Simulation summary

DFT-PBEsol predicts that Ta2Zr4C3 (space group P3m1) has a lowest optical phonon at the zone centre (negative if imaginary) of -58.87 cm⁻¹.